Simulation summary

As1 Ti1 (P6_3/mmc), r²SCAN geometry
functional: LAK + Boltzmann transport with a constant relaxation time
remark: the same calculation in r2SCAN missed its lab check on Hall coefficients for a constant mean free path
ordinary weak-field Hall coefficient at 295 K (negative if electron-like) (field along a): -0.292 ×10⁻¹⁰ m³/C
ordinary weak-field Hall coefficient at 295 K (negative if electron-like) (field along c): -1.84 ×10⁻¹⁰ m³/C
ordinary weak-field Hall coefficient at 295 K (negative if electron-like) (averaged over directions): -0.807 ×10⁻¹⁰ m³/C

Si4O5N2 in the amorphous state, one CO molecule
functional: r²SCAN on r²SCAN+rVV10 geometries
remark: not checked against measurements; a learned potential made the glass; for the intact gas, which may also react with the glass; in some cells a lower site may be missing
solution energy at the lowest site (from the free gas, negative if bound, median over 5 cells): 0.11 eV

gaseous FeS⁺, cation of: iron monosulfide
functional: ωB97M-V//ωB97X-D3(BJ)
remark: a ground state's spin is unsure
ground-state spin multiplicity: 6

iodine adatom layer on the NiSi(111) surface exposing both nickel and silicon, A = 1.16 nm²
functional: rev-vdW-DF2
remark: not checked against measurements; at best metastable in rev-vdW-DF2
mean formation energy per adsorbate (8.6 per nm², against I2(g)): -0.92 eV

non-crystalline In–Ga–Zn oxide with [In]:[Ga]:[Zn] = 2:2:1, In atom (with a share of the trapped electrons; neighbours O at 2.14, 2.19, 2.25 and 2.64 Å; nearest metal Zn at 2.62 Å; 3.21 Å from the defect) at interstitial H (charge -1; as a hydroxyl; nearest metals In at 2.6 Å, In at 2.8 Å, In at 2.9 Å, Ga at 3.0 Å and In at 3.1 Å)
functional: r²SCAN
remark: such values missed their lab check, which had only other elements; a learned potential made the glass; the structure isn't a minimum in HSE06; metals trap two of the electrons, and in HSE06 such forms are almost never as stable as charge +1; includes a lasting rearrangement of the glass
quadrupole coupling C_Q of ¹¹⁵In: -351 MHz
field-gradient asymmetry η: 0.56

Ru(0001), with a full layer of H in fcc hollows, recoil ejection of H from the surface, outermost H atom with 3 H-Ru bonds to the surface, recoil along the outward surface normal, 1.01 nm² cell, 0 K
functional: RPBE on r²SCAN geometries
remark: the same calculation in r2SCAN missed its lab check on differences between elements' cohesive energies
frozen-atom removal energy (to take neutral H far away with every atom frozen): 2.62 eV

gas-phase reaction SiH3Cl + NH3 → SiH3(NH2) + HCl
functional: r²SCAN-D4//PBE0-D3(BJ)
reaction enthalpy at 298 K: 45.9 kJ/mol

Al1 Ni1 (Pm-3m), Cl diffusing interstitially
functional: RPBE on rescaled r²SCAN geometries
remark: not checked against measurements; the small cell strains the interstitial, raising its energy; the small cell strains the saddle, raising its energy
migration barrier for diffusion in three dimensions (without zero-point energy): 0.26 eV
migration barrier for diffusion in three dimensions (with zero-point energy from r2SCAN): 0.24 eV